With r2SCAN, we obtain for Sb substituting for Sn in TiSnS4 [Imma] (1 in 6) a ΔE_sub of 0.7 eV. Calculations on ordered CaZr0.5Ti0.5O3 [Fm-3m] with rigid-ion Morse (force field) yield a volume per atom of 13 Å³/atom.